r2SCAN+rVV10 run on SnCu₂Tl₂Se₄ in Ccce, no. 68, spin-unpolarized finished: incompressibility = 36 GPa
r2SCAN run on CoScB₄ in Cmmm, no. 65 finished: incompressibility = 235 GPa
PBE run on Ir₂SrAs₂ in I4/mmm, no. 139 finished: incompressibility = 90 GPa
r2SCAN+rVV10 run on IrMnAs in P-62m, no. 189 finished: incompressibility = 173 GPa
r2SCAN+rVV10 run on BiYb₂Li₅Sb₂ in I4mm, no. 107 finished: incompressibility = 38 GPa
r2SCAN run on PtIrKAs₂ in I-4m2, no. 119, spin-unpolarized finished: incompressibility = 56 GPa
r2SCAN run on ScOsZn in Cmcm finished: incompressibility = 162 GPa
PBE run on B2 RhGd finished: incompressibility = 104 GPa
r2SCAN run on Y3CoNi2Ga3 in P-62m, no spin finished: incompressibility = 103 GPa
r2SCAN+rVV10 run on CrO3 in Ama2 finished: incompressibility = 23 GPa
r2SCAN run on OsZrSi in P-62m, no. 189, spin-unpolarized finished: incompressibility = 225 GPa
r2SCAN+rVV10 run on Th2Se3S in P-62m finished: incompressibility = 99 GPa
PBE run on BeMgSi₃C₄ in P3m1, no. 156 finished: incompressibility = 182 GPa
r2SCAN run on HfLi₂N₂ in P-3m1, no. 164 finished: incompressibility = 146 GPa
r2SCAN run on CuFeNa₂As₂ in P-4m2, no. 115 finished: incompressibility = 48 GPa
r2SCAN run on RuBaGe₄ in I4/mcm, no. 140 finished: incompressibility = 66 GPa